First-principles data

When the gas-phase dissociation Cr(CO)5(SMe2)⁺ → Cr(CO)4(SMe2) + CO⁺ is calculated with ωB97M-V//ωB97X-D3(BJ) (remark: not checked against measurements; far from the other functionals; the double hybrid and the other functionals disagree), the dissociation energy at 0 K is 8.81 eV.
When an O atom (bonded to 4 Zn; 3.39 Å from the defect) at an O vacancy holding one H (charge +1; as H on metal; the missing O was bonded to 1 Ga and 2 Zn; nearest metals Ga at 1.7 Å, Zn at 1.9 Å, Zn at 2.1 Å, Ga at 3.2 Å and Zn at 3.2 Å) in a-GaZnO (Ga:Zn = 1:5) is calculated with r²SCAN (remark: such values missed their lab check; a learned potential made the glass; the sign means little, as η is near 1), the nuclear quadrupole coupling constant C_Q of ¹⁷O is 2.53 MHz and the electric field gradient asymmetry parameter is 0.98.